DFT results

We ran LDA on Tl2VCS (P-6m2, No. 187) (spins alternating (0001) planes) (remark: doubtful) and found that its average DOS within approximately ±0.4 eV of the Fermi level is 0.586 states/eV per atom and its maximum site-projected spin moment is 0.000 Bohr magnetons.
We ran PBE on K3Re2OBr10 (I4/mmm, No. 139) (-2% uniaxial strain along [001]) (remark: doubtful: the average over energy may be far from the value at the Fermi level itself, and can even change the other way) and found that its average DOS within approximately ±0.4 eV of the Fermi level is 0.332 states/eV per atom and its spin polarization around the Fermi energy is -39.39 %.
When MnFePdNi9 (Amm2, No. 38) is calculated with r2SCAN, the average DOS within approximately ±0.4 eV of the Fermi level is 0.816 states/eV per atom, the spin polarization around the Fermi energy is -61.10 % and the maximum site-projected spin moment is 3.591 Bohr magnetons.
We ran r2SCAN on Ba3TaRu2O9 (P4/mmm) (remark: not the ground state) and found that its average DOS within approximately ±0.4 eV of the Fermi level is 0.284 states/eV per atom, its spin polarization around the Fermi energy is -57.86 % and its maximum site-projected spin moment is 0.921 Bohr magnetons.